Computed values

Crystal & Case & Method & Remark & Result \\
\hline
transition state in the aqueous oxidation of the Si-Si bond of SiH2F-SiH3 (a cluster model of silicon) by H2O2 with HF & 3 further explicit waters, etchant at 1 mol/L, its parts already together, one-step oxidation; at this point: 3 Si-O bonds form, Si-Si breaks, O-O breaks and 4 H transfers & ωB97M-V/SMD//B3LYP-D4 & - & Si-Si Wiberg bond order (bond to the leaving group) 0.77; IAO net charge q(Si) of the central atom 1.02 e; leaving Si atom charge (IAO) 0.34 e \\
the transition state in the aqueous oxidation of the Si-Si bond of SiH(OH)2-SiH3 (a cluster model of silicon) by H2SO5 & 3 further explicit waters, etchant at 1 mol/L, its parts already together, one-step oxidation; at this point: 2 Si-O bonds form, Si-Si breaks, O-O breaks and 3 H transfers & ωB97M-V/SMD//B3LYP-D4 & - & Si-Si Wiberg bond order (bond to the leaving group) 0.90; IAO net charge q(Si) of the central atom 1.22 e; leaving Si atom charge (IAO) 0.31 e; WBI of the forming Si–O bond 0.28 \\
initial TS of Si–Si bond oxidation in SiF3–SiH2F (silicon cluster model) by H2O2 in aqueous solution & 3 further explicit waters, etchant at 1 mol/L, multistep oxidation; at this point: Si-O forms & ωB97M-V/SMD//B3LYP-D4 & - & Si-Si Wiberg bond order (bond to the leaving group) 0.89; IAO net charge q(Si) of the central atom 1.64 e; leaving Si atom charge (IAO) 0.88 e \\
the first transition state in the aqueous cleavage of the Si-Si bond of SiF-Si at a corner of a ten-atom cage cut from silicon and capped with H, as on a (111) face (a cluster model of silicon) by water (helped by NH3) & 3 further explicit waters, etchant at 1 mol/L, associative path; at this point: Si-O forms and H transfer & ωB97M-V/SMD//B3LYP-D4 & - & Si-Si Wiberg bond order (bond to the leaving group) 0.80; IAO net charge q(Si) of the central atom 0.75 e; leaving Si atom charge (IAO) 0.08 e; WBI of the forming Si–O bond 0.35 \\
intermediate in the aqueous oxidation of the Si-Si bond of Si(NH2)3-SiH3 (a cluster model of silicon-rich nitride) by HO2⁻ & 3 further explicit waters, etchant at 1 mol/L, multistep oxidation; at this point: adduct & ωB97M-V/SMD//B3LYP-D4 & - & Si-Si Wiberg bond order (bond to the leaving group) 0.81; IAO net charge q(Si) of the central atom 1.40 e; leaving Si atom charge (IAO) 0.22 e; Si-O WBO (newly formed bond) 0.44 \\
second transition state in the aqueous cleavage of the Si-Si bond of SiH(OH)2-SiH3 (a cluster model of silicon) by HF2⁻ with NH4⁺ & 3 further explicit waters, etchant at 1 mol/L, its parts already together, associative path; at this point: Si-Si breaks & ωB97M-V/SMD//B3LYP-D4 & - & Si-Si Wiberg bond order (bond to the leaving group) 0.27; IAO net charge q(Si) of the central atom 1.63 e; leaving Si atom charge (IAO) -0.23 e \\
the first intermediate in the aqueous cleavage of the Si-Si bond of Si(OH)F-Si on an edge of a ten-atom cage cut from silicon and capped with H, as on a (100) face (a cluster model of silicon) by F⁻ with NH4⁺ & 3 further explicit waters, etchant at 1 mol/L, its parts already together, associative path; at this point: adduct & ωB97M-V/SMD//B3LYP-D4 & - & Si-Si Wiberg bond order (bond to the leaving group) 0.89; IAO net charge q(Si) of the central atom 1.21 e; leaving Si atom charge (IAO) -0.04 e \\
earliest first-order saddle point in the aqueous hydrolysis of the Si-Si linkage of Si(SiH3)F2-SiH3, a cluster representing silicon & 4 further explicit waters, in pure water, associative path; at this point: Si-O forms and H transfer & ωB97M-V/SMD//B3LYP-D4 & - & Si-Si Wiberg bond order (bond to the leaving group) 0.92; IAO net charge q(Si) of the central atom 1.17 e; leaving Si atom charge (IAO) 0.31 e; WBI of the forming Si–O bond 0.41 \\
second transition state in the aqueous oxidation of the Si-Si bond of Si(SiH3)2F-SiH3 (a cluster model of silicon) by H2O2 with NH3 & 3 further explicit waters, etchant at 1 mol/L, its parts already together, multistep oxidation; at this point: Si-O forms, Si-Si breaks, O-O breaks and H transfer & ωB97M-V/SMD//B3LYP-D4 & - & Si-Si Wiberg bond order (bond to the leaving group) 0.68; IAO net charge q(Si) of the central atom 0.78 e; leaving Si atom charge (IAO) 0.26 e \\
second transition state in the aqueous oxidation of the Si-Si bond of SiH(OH)2-SiH3 (a cluster model of silicon) by H2O2 with NH3 & 3 further explicit waters, etchant at 1 mol/L, its parts already together, multistep oxidation; at this point: Si-O forms, Si-Si breaks, O-O breaks and 2 H transfers & ωB97M-V/SMD//B3LYP-D4 & - & Si-Si Wiberg bond order (bond to the leaving group) 0.68; IAO net charge q(Si) of the central atom 1.33 e; leaving Si atom charge (IAO) 0.25 e \\
the transition state in the aqueous oxidation of the Si-Si bond of SiH(OSiH3)2-SiH3 (a cluster model of silicon's native oxide) by H2SO5 & 3 further explicit waters, etchant at 1 mol/L, its parts already together, one-step oxidation; at this point: 2 Si-O bonds form, Si-Si breaks, O-O breaks and 2 H transfers & ωB97M-V/SMD//B3LYP-D4 & - & Si-Si Wiberg bond order (bond to the leaving group) 0.91; IAO net charge q(Si) of the central atom 1.20 e; leaving Si atom charge (IAO) 0.33 e; WBI of the forming Si–O bond 0.29 \\
second transition state in the aqueous cleavage of the Si-Si bond of SiF3-SiH2BH3⁻ (a cluster model of boron-doped silicon) by F⁻ & 3 further explicit waters, etchant at 1 mol/L, associative path; at this point: Si-O forms, Si-Si breaks and H transfer & ωB97M-V/SMD//B3LYP-D4 & continuum solvation is poor at so high a charge & Si-Si Wiberg bond order (bond to the leaving group) 0.41; IAO net charge q(Si) of the central atom 1.85 e; leaving Si atom charge (IAO) 0.15 e; WBI of the forming Si–O bond 0.43 \\
the second transition state in the aqueous oxidation of the Si-Si bond of Si(OH)3-SiH2CH3 (a cluster model of carbon-doped silicon) by H2O2 & 3 further explicit waters, etchant at 1 mol/L, multistep oxidation; at this point: Si-O forms, Si-Si breaks, O-O breaks and H transfer & ωB97M-V/SMD//B3LYP-D4 & - & Si-Si Wiberg bond order (bond to the leaving group) 0.66; IAO net charge q(Si) of the central atom 1.59 e; leaving Si atom charge (IAO) 0.55 e \\
the intermediate in the aqueous oxidation of the Si-Si bond of Si(OH)3-Si(OH)3 (a cluster model of silicon) by H2O2 & 3 further explicit waters, etchant at 1 mol/L, multistep oxidation; at this point: adduct & ωB97M-V/SMD//B3LYP-D4 & - & Si-Si Wiberg bond order (bond to the leaving group) 0.79; IAO net charge q(Si) of the central atom 1.43 e; leaving Si atom charge (IAO) 1.41 e \\
first intermediate in the aqueous cleavage of the Si-Si bond of Si(NH2)3-SiH3 (a cluster model of silicon-rich nitride) by F⁻ & 3 further explicit waters, etchant at 1 mol/L, associative path; at this point: adduct & ωB97M-V/SMD//B3LYP-D4 & - & Si-Si Wiberg bond order (bond to the leaving group) 0.85; IAO net charge q(Si) of the central atom 1.45 e; leaving Si atom charge (IAO) 0.23 e; Si-F WBO (newly formed bond) 0.39 \\
second transition state in the aqueous oxidation of the Si-Si bond of Si(OH)3-SiH(SiH3)2 (a cluster model of silicon) by H2O2 & 3 further explicit waters, etchant at 1 mol/L, multistep oxidation; at this point: H transfer & ωB97M-V/SMD//B3LYP-D4 & - & Si-Si Wiberg bond order (bond to the leaving group) 0.81; IAO net charge q(Si) of the central atom 1.55 e; leaving Si atom charge (IAO) -0.09 e \\
second intermediate in the aqueous cleavage of the Si-Si bond of SiHF2-SiH3 (a cluster model of silicon) by HF2⁻ with NH4⁺ & 3 further explicit waters, etchant at 1 mol/L, its parts already together, associative path; at this point: adduct & ωB97M-V/SMD//B3LYP-D4 & - & Si-Si Wiberg bond order (bond to the leaving group) 0.82; IAO net charge q(Si) of the central atom 1.40 e; leaving Si atom charge (IAO) 0.21 e \\
second transition state in the aqueous oxidation of the Si-Si bond of SiF3-Si(GeH3)3 (a cluster model of SiGe) by H2O2 & 3 further explicit waters, etchant at 1 mol/L, multistep oxidation; at this point: 2 Si-O bonds form, Si-Si breaks, O-O breaks and H transfer & ωB97M-V/SMD//B3LYP-D4 & - & Si-Si Wiberg bond order (bond to the leaving group) 0.63; IAO net charge q(Si) of the central atom 1.77 e; leaving Si atom charge (IAO) -0.06 e; WBI of the forming Si–O bond 0.05 \\
earliest first-order saddle point in the aqueous OH⁻ cleavage of the Si-Si linkage of Si(OH)3-SiF3, a cluster representing silicon & 3 further explicit waters, etchant at 1 mol/L, associative path; at this point: Si-O forms and 2 H transfers & ωB97M-V/SMD//B3LYP-D4 & - & Si-Si Wiberg bond order (bond to the leaving group) 0.78; IAO net charge q(Si) of the central atom 1.50 e; leaving Si atom charge (IAO) 1.54 e; WBI of the forming Si–O bond 0.24 \\
second transition state in the aqueous cleavage of the Si-Si bond of Si(NH2)3-SiH3 (a cluster model of silicon-rich nitride) by HF2⁻ & 3 further explicit waters, etchant at 1 mol/L, associative path; at this point: Si-F forms & ωB97M-V/SMD//B3LYP-D4 & - & Si-Si Wiberg bond order (bond to the leaving group) 0.88; IAO net charge q(Si) of the central atom 1.43 e; leaving Si atom charge (IAO) 0.30 e; WBI of the forming Si–F bond 0.16 \\
third transition state in the aqueous oxidation of the Si-Si bond of Si(OH)3-SiH2CH3 (a cluster model of carbon-doped silicon) by peracetic acid & 3 further explicit waters, etchant at 1 mol/L, multistep oxidation; at this point: Si-O forms, Si-Si breaks, O-O breaks and H transfer & ωB97M-V/SMD//B3LYP-D4 & - & Si-Si Wiberg bond order (bond to the leaving group) 0.70; IAO net charge q(Si) of the central atom 1.57 e; leaving Si atom charge (IAO) 0.58 e \\